{"formula": "reaction Ru(C6H6)(chd)* + O* → Ru(cyclo[CH2CHCHCHCHCH])(C6H6)* + OH* on Ru(0001) precovered with 7.5 O per nm²", "case": "1.59 nm² cell, chd: 1,3-cyclohexadiene", "xc": "r²SCAN+rVV10//rev-vdW-DF2", "remark": "the same calculation in rev-vdW-DF2 missed its lab check on clean surfaces' barriers", "activation barrier with respect to the separately adsorbed reactants [eV]": 1.55}
{"formula": "the reaction CH3* + O* → CH2* + OH* on Mo(110)", "xc": "RPBE//rev-vdW-DF2", "activation barrier with respect to the separately adsorbed reactants [eV]": 1.44}